DFT results

[rVV10] YGaI2Cl2 in P-1, #2, biaxially strained by +2% in the (001) plane, cell otherwise fixed (remark: doubtful): CBM effective mass = 1.20 m_0
[EV93] Sc3Y2Ga2N7 in R3m, #160, biaxially strained by +2.4% in the (0001) plane, cell otherwise fixed: CBM effective mass = 0.42 m_0
[HLE16] C12H14N4O2 in P2_1/c, #14: CBM effective mass = 4.83 m_0
[LAK] K2CP2 in C2/m, #12: CBM effective mass = 1.15 m_0
[LDA] Sc2SSe2 in R3m, #160: CBM effective mass = 0.58 m_0
[r2SCAN+D3(BJ)] MgCu2F12 in P-4m2, #115, pressurized to 1 GPa (remark: doubtful): CBM effective mass = 0.77 m_0
[GGA-PBEsol] CsHI2 in I4/mcm, -0.5% uniaxial strain along [100]: CBM effective mass = 0.71 m_0
[r²SCAN] RaAg2SiS4 in I222, #23, under +1.2% shear between [010] and [001]: CBM effective mass = 0.28 m_0
[r²SCAN] Cs2ScAgCl6 in Fm-3m (remark: doubtful): CBM effective mass = 6.64 m_0
[r2SCAN+rVV10] Ga5PAs3Sb in Imm2, #44: CBM effective mass = 0.07 m_0
[GGA-PBEsol] SrIn2SnO6 in R-3, -0.5% biaxial strain in the (0001) plane: CBM effective mass = 0.33 m_0
[r2SCAN+D4] C18H10Cl2O2S2 in P2_1/c, #14: CBM effective mass = 1.65 m_0
[HLE16] Pb2Zr3O8 in C2/m: CBM effective mass = 1.71 m_0
[r²SCAN] AgLi2LaBi2 in P-3m1: CBM effective mass = 0.28 m_0
[v2-sregTM] CaCu2Te2 in P-3m1, #164: CBM effective mass = 0.43 m_0
[vdW-DF-cx] Ga2Se2S in R3m (remark: doubtful: the cells may differ in a second way, such as a distortion that only some of them made, so their differences needn't come from the stated change): CBM effective mass = 0.11 m_0
[LDA] α-B2O3 in P3121, +1.5% uniaxial strain along [0001]: CBM effective mass = 1.62 m_0
[GGA-PBEsol] Ba2Sr2SnS5 in P1, #1, 56% unlike-species pairs, P1 ordering (remark: doubtful): CBM effective mass = 0.46 m_0
[MS-PBEl] BaSr2CdTe4 in P2/m: CBM effective mass = 0.16 m_0
[r2SCAN-L] La2AgAuO4 in P-1, #2, +2% [010] uniaxial strain, lateral dimensions fixed: CBM effective mass = 0.68 m_0
[LDA] ZnPb3O4 in Amm2, #38: CBM effective mass = 0.53 m_0
[r2SCAN+D3(BJ)] ZrSn2S2Se4 in Cm, #8: CBM effective mass = 0.84 m_0
[WC] ScBiS3 in P-1, #2, 75% unlike-species pairs, P-1 ordering: CBM effective mass = 0.95 m_0
[r2SCAN+D3(BJ)] ZrICl in P1, P1 order (remark: doubtful): CBM effective mass = 0.92 m_0